Calculated properties

| Formula | Space group | Case | Theory | Remark | Result |
|---|---|---|---|---|---|
| clean Si(001)-2×1 | - | reaction SiH3Cl(g) → SiH2Cl* + H* (dissociative adsorption; SiH2Cl goes to the Ge atom and H to the Si atom) at the two atoms of one dimer (bare Si and bare Ge), 2.36 nm² cell | transition-state theory on r²SCAN+rVV10 | this method missed its lab check on barriers | log10 of the reaction rate per free site in s⁻¹ from the gas at 1 Torr and 400 °C 3.1; log10 of the reaction rate per free site in s⁻¹ from the gas at 1 Torr and 600 °C 2.8; log10 of the reaction rate per free site in s⁻¹ from the gas at 1 Torr and 800 °C 2.7; log10 of the reaction rate per free site in s⁻¹ from the gas at 1 Torr and 1000 °C 2.6; log10 of the rate constant in s⁻¹ from the adsorbed state at 400 °C 10.5; log10 of the rate constant in s⁻¹ from the adsorbed state at 600 °C 10.9 |
| monoclinic zirconia | - | zirconium-site aluminum, charge state -1, free-carrier scattering neglected, defect concentration 1 × 10²⁰ cm⁻³, T = 300 K, RTA | r²SCAN + T-matrix and Boltzmann transport | this method missed its lab check on dopants that give free carriers; the defect's scattering is probably a little low; the host's anharmonic force constants fit less well than usual | vibrational frequency below which modes carry 50% of the phonon heat flux 2.7 THz; phonon mean free path Λ corresponding to a normalized cumulative thermal conductivity of 50% 26 nm |
| amorphous HfSiO4 network | - | reaction Si-O + H2O → Si-OH + H-O of one molecule with one Si-O bond, at a representative 1.61 Å Si–O bond, with the attacked Si coordinated by 4 O, and the leaving O by 1 Si and 2 Hf at 96° and 159° to that bond | PBE0-D3(BJ) on r²SCAN+rVV10 geometries | barely checked against measurements; a learned potential made the glass; other bonds change too; probably about 0.2 eV too low, to judge by coupled cluster on molecules; the search is unsure in glasses with a metal; the attacked bond doesn't fully break | E_TS (vs. free gas + empty glass) 1.32 eV |
| CH2CCHCCH* → CH2CCHC* + CH* on Al-terminated θ-CuAl2(001) | - | - | optB88-vdW//rev-vdW-DF2 | not checked against measurements; the surface itself rearranges | energy of reaction with all species adsorbed separately -0.37 eV |
| TlLu3C | Pm-3m | r2SCAN-relaxed structure | LAK + Boltzmann transport with a constant mean free path | not checked against measurements; its Fermi surface is small, so slight doping could change this greatly | transverse orbital magnetoresistance ratio averaged over three axes for field times mean free path of 100 T nm 7.8 %; transverse orbital magnetoresistance ratio averaged over three axes for field times mean free path of 1000 T nm 210 %; orbital contribution to the longitudinal magnetoresistance at Bλ = 100 T nm, averaged over x, y and z 2.2 %; orbital contribution to the longitudinal magnetoresistance at Bλ = 1000 T nm, averaged over x, y and z 18 % |
| wurtzite beryllium oxide | - | fluorine interstitial defect, charge state -1, free-carrier scattering neglected, directionally averaged | PBEsol (partly with r²SCAN force constants) + T-matrix and Boltzmann transport | the same calculation in r2SCAN missed its lab check on dopants that give free carriers; the defect's scattering is probably a little low | lattice heat conductivity for 1 × 10¹⁷ defects per cubic centimetre at 300 K 370 W/m·K; κ_ph (T = 300 K, n_def = 1 × 10¹⁸ cm⁻³) 363 W/m·K; 300 K lattice thermal conductivity at a defect density of 1E19 cm-3 306 W/m·K; κ_L at 300 K with 1 × 10²⁰ defects/cm³ 150 W/m·K; lattice thermal conductivity at 300 K for a defect concentration of 1 × 10²¹ cm⁻³ 50.1 W/m·K |
| amorphous InGaO_x (In/Ga = 2/1) | - | O atom (bonded to 3 In; 3.26 Å from the defect) at interstitial H (charge +1; as a hydroxyl; nearest metals Ga at 2.4 Å, In at 2.7 Å, Ga at 2.8 Å, Ga at 3.0 Å and In at 3.2 Å) | LAK on r²SCAN geometries | such values missed their lab check; a learned potential made the glass | ¹⁷O quadrupole coupling constant (C_Q) 4.10 MHz |
| the aqueous equilibrium [MoO2(OH)(H2O)3]⁺ ⇌ [MoO2(OH)2(H2O)] + H2O + H⁺ | - | - | PBE0-D3(BJ)/SMD//B3LYP-D4 with 12 explicit outer waters | the same calculation in ωB97M-V/SMD missed its lab check; the method's mean absolute error on like measurements is 2.2 log units | pKa (25 °C) 0.9 |
| amorphous SiO2 surface with an OH density of 4.1 nm⁻² | - | reaction C4H12NOSi* + H* → C4H13NOSi at a full inhibitor layer of bis(dimethylamino)dimethylsilane (bound by SiMe2(NMe2)2 + H* → SiC4H12N* + C2H7N; 2.1 per nm²), surface cell area 1.45 nm² | rev-vdW-DF2//r²SCAN+rVV10 | r2SCAN+rVV10 missed its lab check on layers' densities and losses; a lower path may exist; one patch of a glass that a learned potential made; the products lie above the transition state; the slab has a lower form | kinetic barrier 1.53 eV |
| wurtzite AlN with Ca on 8.33% of the cation sites and Zr on 8.33% of the cation sites | - | (0001) film at -3% biaxial strain, one quasi-random Al40Ca4Zr4N48 cell | r²SCAN | not checked against measurements | v_L along c at constant D 10.11 km/s |
| clean Ru(0001) surface | - | Cl atom (bonded to 3 Ru of the surface) of reacted SiMeCl3 (split into CH3Cl2Si (on Ru) and Cl (on Ru)), 0.99 nm⁻² coverage | PBEsol ΔSCF on r²SCAN+rVV10 geometries | its lab check passed, but had no case like this; other products may be lower | chlorine 2p3/2 electron binding energy below the Fermi level after calibration against a single experimental peak 198.98 eV |
| HCOOH/Mo(111) | - | - | rev-vdW-DF2 | - | shortest O–Mo bond length between adsorbate and surface 1.98 Å; shortest C–Mo bond length between adsorbate and surface 2.25 Å; maximum O-C bond length within the adsorbate 1.52 Å; length of the C–H bond in the adsorbed state 1.12 Å; length of the O–H bond in the adsorbed state 0.98 Å |